Simulation summary

optB88-vdW//r2SCAN+rVV10 predicts that the reaction Ru(cymene)(chd·H)* + H2 → Ru(chd·H)(H2)* + cymene (with the co-reactant's H-H bond parted) on amorphous HfO2 with 6.7 OH per nm², carrying the product of O-H* + Ru(cymene)(chd) → O-Ru(cymene)(chd·H)* (1.19 nm² cell) (remark: not checked against measurements; a structure isn't fully relaxed; one patch of a glass that a learned potential made) has an energy of the adsorbed products relative to the separated reactants of 0.04 eV, an energy of the separated products relative to the separated reactants of 1.00 eV, an E(separated products) − E(separated reactants), with the surface annealed of 0.55 eV and a product desorption energy of 0.96 eV. ωB97M-V//r2SCAN+rVV10 predicts that the reaction [C6H5O]* + Ru(tmm)(CO)3 → [C6H5O]Ru(tmm)(CO)2* + CO (Ru(tmm)(CO)3 = tricarbonyl(trimethylenemethane)ruthenium) at a full inhibitor layer of phenol (bound by phenol + OH* → C6H5O* + H2O; 4.1 per nm²), less one molecule per cell, on a-SiO2 (4.1 OH/nm²) (1.45 nm² cell) (remark: not checked against measurements; one patch of a glass that a learned potential made; the slab has a lower form) has an energy of the adsorbed products relative to the separated reactants of 1.25 eV and an energy of the separated products relative to the separated reactants of 1.43 eV. optB88-vdW//r2SCAN+rVV10 predicts that the reaction [C3H4F3S]* + MoO2Cl2 → Cl* + [C3H4F3S]MoO2Cl at a full inhibitor layer of CF3C2H4SH (bound by CF3C2H4SH → C3H4SF3* + ½ H2; 5.6 per nm²) on bare TiN(100) (1.78 nm² cell) (remark: not checked against measurements; in the adsorbed product the ligand only bridges to the surface; other bonds change too) has an energy of the adsorbed products relative to the separated reactants of -0.35 eV. r2SCAN+rVV10 gives the reaction [C2H3O2]* + Hf(OiPr)4 → OiPr* + [C2H3O2]Hf(OiPr)3* (Hf(OiPr)4 = tetraisopropoxohafnium) at a full inhibitor layer of acetic acid (bound by AcOH → C2H3O2* + ½ H2; 6.7 per nm²), less one molecule per cell, on pristine Cu(111) (1.48 nm² cell) (remark: not checked against measurements) an energy of the adsorbed products relative to the separated reactants of -1.04 eV. optB88-vdW//r2SCAN+rVV10 predicts that the reaction Hf(MeCp)2Me2 → Hf(MeCp)Me2* + MeCp* (Hf(MeCp)2Me2 = dimethylbis(methylcyclopentadienyl)hafnium) at a full inhibitor layer of aniline (bound by aniline → C6H6N* + ½ H2; 1.9 per nm²) on bare Ru(0001) (1.57 nm² cell) (remark: not checked against measurements; other bonds change too) has an energy of the adsorbed products relative to the separated reactants of 0.31 eV. r2SCAN+rVV10 gives the reaction Si3H8 → SiH(SiH3)2* + H* (opening one of the surface's Si-Si bonds) on Si(110) slab with one H adsorbed on each Si atom of the top layer (1.25 nm² cell) (remark: not checked against measurements) an energy of the adsorbed products relative to the separated reactants of 0.71 eV. rev-vdW-DF2//r2SCAN+rVV10 predicts that the reaction Hf(NMe2)4 → HfC6H18N3* + C2H6N* (Hf(NMe2)4 = tetrakis(dimethylamido)hafnium) at a full inhibitor layer of (dimethylamino)trimethylsilane (bound by SiMe3(NMe2) → SiC3H9* + C2H6N*; 1.1 per nm²) on Mo(110), with half a layer of O in threefold hollows (2×1) (1.82 nm² cell) (remark: not checked against measurements; the inhibitors move aside, over an unknown barrier) has an energy of the adsorbed products relative to the separated reactants of -1.18 eV. optB88-vdW//r2SCAN+rVV10 predicts that the reaction C4H9S* + H2 → BuSH + H* at a full inhibitor layer of butanethiol (bound by BuSH + OH* → C4H9S* + H2O; 4.1 per nm²) on amorphous MoO3 with 4.1 OH per nm² (a model of molybdenum's native oxide) (1.46 nm² cell) (remark: r2SCAN+rVV10 missed its lab check on layers' densities and losses; one patch of a glass that a learned potential made) has an energy of the adsorbed products relative to the separated reactants of 1.10 eV, an energy of the separated products relative to the separated reactants of 1.59 eV and a product desorption energy of 0.49 eV. optB88-vdW//r2SCAN+rVV10 predicts that the reaction Ru(chd)(CO)3 → Ru(chd)(CO)2* + CO* (Ru(chd)(CO)3 = tricarbonyl(1,3-cyclohexadiene)ruthenium) on bare cubic TaN(100), distorted (1.54 nm² cell) (remark: not checked against measurements; a structure isn't fully relaxed; its electronic state is in doubt; the ideal slab's distortion is peculiar to this cell) has a reaction energy from the separated reactants to the adsorbed products, with the surface annealed of -2.58 eV. rev-vdW-DF2//r2SCAN+rVV10 predicts that the reaction Ru(EtCp)2 → C14H17Ru* + H* (by C-H scission; Ru(EtCp)2 = bis(ethylcyclopentadienyl)ruthenium) at a full inhibitor layer of (dimethylamino)trimethylsilane (bound by SiMe3(NMe2) → SiC4H12N* + CH3*; 1.1 per nm²) on bare WC(0001), W termination (0.88 nm² cell) (remark: not checked against measurements) has an energy of the adsorbed products relative to the separated reactants of -1.12 eV. optB88-vdW//r2SCAN+rVV10 predicts that the reaction Mo(PhEt)* + H2 → Mo(H2)* + PhEt on amorphous WO3 with 4.1 OH per nm² (a model of tungsten's native oxide), carrying the product of Mo(PhEt)2 → Mo(PhEt)* + PhEt (1.46 nm² cell) (remark: not checked against measurements; one patch of a glass that a learned potential made; the precursor's own reaction is doubtful) has an energy of the separated products relative to the separated reactants of 1.25 eV and an E(separated products) − E(separated reactants), with the surface annealed of 0.84 eV. r2SCAN+rVV10 predicts that the reaction Mo(cht)(CO)3 → Mo(cht)(CO)2* + CO* (Mo(cht)(CO)3 = tricarbonyl(cycloheptatriene)molybdenum) at a full inhibitor layer of butylphosphonic acid (bound by BuPO3H2 → PC4H10O3* + ½ H2; 5.4 per nm²), less one molecule per cell, on pristine W(110) (1.48 nm² cell) (remark: not checked against measurements; a spectator ligand has slipped on or left its metal; the reference layer relaxed to a lower form) has an energy of the adsorbed products relative to the separated reactants of -0.33 eV.